Crystal & Symmetry & Case & Functional & Remark & Result \\
\hline
alpha-quartz germanium dioxide & P3121, No. 152 & germanium-site titanium (Ti_Ge), charge +1, spin 1/2, about C1 symmetry, nucleus: O with 1 Ge at 1.76 Å and 1 Ti at 1.76 Å, 2.88 Å from the atom with the most spin & DFT-HSE06 & a lower, rearranged state exists & isotropic ¹⁷O hyperfine coupling a -2.90 MHz; axial ¹⁷O hyperfine coupling b (A∥ = a + 2b) -4.82 MHz; quadrupole coupling eQVzz/h of ¹⁷O -4.65 MHz; field-gradient asymmetry η 0.42; net spin on the atom (in its Voronoi cell) 0.027 electrons; net s spin on the atom (in its PAW sphere) 0.001 electrons \\
monoclinic hafnium oxide & P21/c, No. 14 & yttrium–tin defect pair (Y_Hf–Sn_Hf), charge +1, spin 1, about C1 symmetry, nucleus: O with 2 Hf at 2.11 to 2.20 Å and 1 Y at 2.25 Å, with the most spin & PBEsol on HSE06 geometries & - & isotropic ¹⁷O hyperfine coupling a -7.96 MHz; axial ¹⁷O hyperfine coupling b (A∥ = a + 2b) -32.9 MHz; quadrupole coupling eQVzz/h of ¹⁷O -7.19 MHz; net spin on the atom (in its Voronoi cell) 0.453 electrons \\
monoclinic gallium oxide & - & germanium–beryllium defect pair (Ge_Ga–Be_Ga), charge +1, spin 1/2, on the Ga site with 4 O at a mean 1.84 Å and the Ga site with 4 O at a mean 1.84 Å, about C1 symmetry, nucleus: O with 1 Be at 1.90 Å and 2 Ga at 2.09 to 2.12 Å, with the most spin & DD-PBE0 on HSE06 geometries & - & isotropic ¹⁷O hyperfine coupling a -54.3 MHz; axial ¹⁷O hyperfine coupling b (A∥ = a + 2b) -134 MHz; quadrupole coupling eQVzz/h of ¹⁷O -14.3 MHz; net spin on the atom (in its Voronoi cell) 0.923 electrons \\
MgO (magnesium oxide) & - & hydrogen–fluorine defect pair (H_i–F_O), charge +1, spin 1/2, about C3v symmetry, nucleus: O with 1 H at 1.92 Å and 6 Mg at 2.08 to 2.16 Å, 1.92 Å from the atom with the most spin, mean of 3 alike & PBEsol on HSE06 geometries & this charge is never the stable one & isotropic ¹⁷O hyperfine coupling a -70.4 MHz; axial ¹⁷O hyperfine coupling b (A∥ = a + 2b) -21.4 MHz; quadrupole coupling eQVzz/h of ¹⁷O -1.04 MHz; net spin on the atom (in its Voronoi cell) 0.133 electrons \\
monoclinic zirconia & P21/c, No. 14 & titanium–hafnium defect pair (Ti_Zr–Hf_Zr), charge -1, spin 1/2, about C1 symmetry, nucleus: O with 2 Zr at 2.01 to 2.12 Å and 1 Ti at 2.05 Å, 2.05 Å from the atom with the most spin & PBEsol on HSE06 geometries & - & isotropic ¹⁷O hyperfine coupling a 5.46 MHz; axial ¹⁷O hyperfine coupling b (A∥ = a + 2b) -1.46 MHz; quadrupole coupling eQVzz/h of ¹⁷O 0.66 MHz; net spin on the atom (in its Voronoi cell) 0.016 electrons \\
α-alumina & - & zirconium–fluorine defect pair (Zr_Al–F_O), charge -1, spin 1/2, about C1 symmetry, nucleus: O with 4 Al at 1.88 to 1.98 Å, 3.3 Å from the atom with the most spin & PBEsol on HSE06 geometries & - & isotropic ¹⁷O hyperfine coupling a -42.2 MHz; axial ¹⁷O hyperfine coupling b (A∥ = a + 2b) -5.01 MHz; quadrupole coupling eQVzz/h of ¹⁷O 2.13 MHz; net spin on the atom (in its Voronoi cell) 0.057 electrons \\
ordered Hf0.5Zr0.5O2 & Pc, No. 7 & lanthanum–gallium defect pair (La_Zr–Ga_Hf), polar orthorhombic phase, Hf and Zr in alternate (001) planes, charge -1, spin 1/2, about C1 symmetry, nucleus: O with 2 Zr at 2.04 to 2.17 Å and 1 Hf at 2.13 Å, 2.58 Å from the atom with the most spin & DD-PBE0 on HSE06 geometries & this charge is never the stable one & isotropic ¹⁷O hyperfine coupling a -7.24 MHz; axial ¹⁷O hyperfine coupling b (A∥ = a + 2b) -7.12 MHz; quadrupole coupling eQVzz/h of ¹⁷O 1.20 MHz; net spin on the atom (in its Voronoi cell) 0.041 electrons \\
c-indium oxide & - & aluminum–aluminum defect pair (Al_In–Al_In), charge +1, spin 1/2, on the In site with 6 O at a mean 2.18 Å and the In site with 6 O at a mean 2.19 Å, about C1 symmetry, nucleus: O with 1 Al at 1.88 Å and 2 In at 2.32 to 2.34 Å, with the most spin & DFT-HSE06 & - & isotropic ¹⁷O hyperfine coupling a -40.8 MHz; axial ¹⁷O hyperfine coupling b (A∥ = a + 2b) -111 MHz; quadrupole coupling eQVzz/h of ¹⁷O -12.3 MHz; field-gradient asymmetry η 0.26; net spin on the atom (in its Voronoi cell) 0.720 electrons; net s spin on the atom (in its PAW sphere) 0.010 electrons \\
HfSiO4 (hafnium silicate) & I41/amd, No. 141 & phosphorus–aluminum defect pair (P_Si–Al_Si), charge -1, spin 1/2, about C1 symmetry, nucleus: O with 1 P at 1.68 Å and 2 Hf at 2.12 to 2.20 Å, 1.68 Å from the atom with the most spin & PBEsol on HSE06 geometries & this charge is never the stable one & isotropic ¹⁷O hyperfine coupling a -131 MHz; axial ¹⁷O hyperfine coupling b (A∥ = a + 2b) -24.8 MHz; quadrupole coupling eQVzz/h of ¹⁷O -4.04 MHz; net spin on the atom (in its Voronoi cell) 0.162 electrons \\
C-type yttrium oxide & - & nitrogen–aluminum defect pair (N_O–Al_Y), charge +2, spin 1/2, on the Y site with 6 O at a mean 2.28 Å, about C1 symmetry, nucleus: O with 1 N at 1.39 Å and 3 Y at 2.27 to 2.54 Å, 1.39 Å from the atom with the most spin & DD-PBE0 on HSE06 geometries & - & isotropic ¹⁷O hyperfine coupling a -18.7 MHz; axial ¹⁷O hyperfine coupling b (A∥ = a + 2b) -32.3 MHz; quadrupole coupling eQVzz/h of ¹⁷O -11.5 MHz; net spin on the atom (in its Voronoi cell) 0.174 electrons \\
tetragonal strontium titanate & - & vacancy–aluminum defect pair (V_O–Al_Ti), charge +2, spin 1/2, on the O site with 4 Sr and 2 Ti at a mean 2.49 Å, about C1 symmetry, nucleus: O with 2 Ti at 1.93 to 2.00 Å and 3 Sr at 2.60 to 2.81 Å, 2.89 Å from the atom with the most spin, mean of 2 alike & DD-PBE0 on HSE06 geometries & some of the distortion may be the host's own & isotropic ¹⁷O hyperfine coupling a -4.46 MHz; axial ¹⁷O hyperfine coupling b (A∥ = a + 2b) -4.32 MHz; quadrupole coupling eQVzz/h of ¹⁷O -1.24 MHz; net spin on the atom (in its Voronoi cell) 0.025 electrons \\
α-quartz silica & P3221, No. 154 & copper–magnesium defect pair (Cu_i–Mg_Si), charge +2, spin 3/2, about C1 symmetry, nucleus: O with 1 Si at 1.68 Å and 1 Mg at 1.95 Å, with the most spin & DFT-HSE06 & - & isotropic ¹⁷O hyperfine coupling a -14.6 MHz; axial ¹⁷O hyperfine coupling b (A∥ = a + 2b) -43.1 MHz; quadrupole coupling eQVzz/h of ¹⁷O -14.7 MHz; field-gradient asymmetry η 0.45; net spin on the atom (in its Voronoi cell) 0.862 electrons; net s spin on the atom (in its PAW sphere) 0.012 electrons \\
Si2N2O (disilicon dinitride oxide) & Cmc21, No. 36 & carbon–carbon defect pair (C_N–C_N), charge 0, spin 1, about C1 symmetry, nucleus: O with 2 Si at 1.62 Å, 2.77 Å from the atom with the most spin & PBEsol on HSE06 geometries & - & isotropic ¹⁷O hyperfine coupling a -12.2 MHz; axial ¹⁷O hyperfine coupling b (A∥ = a + 2b) 1.36 MHz; quadrupole coupling eQVzz/h of ¹⁷O -4.74 MHz; net spin on the atom (in its Voronoi cell) 0.035 electrons \\
rutile titanium dioxide & - & titanium-site nickel (Ni_Ti), charge -1, spin 1/2, about C2h symmetry, nucleus: O with 2 Ti at 1.87 Å and 1 Ni at 2.05 Å, 2.05 Å from the atom with the most spin, mean of 2 alike & DD-PBE0 on HSE06 geometries & - & isotropic ¹⁷O hyperfine coupling a -60.4 MHz; axial ¹⁷O hyperfine coupling b (A∥ = a + 2b) -8.30 MHz; quadrupole coupling eQVzz/h of ¹⁷O -2.46 MHz; net spin on the atom (in its Voronoi cell) 0.054 electrons \\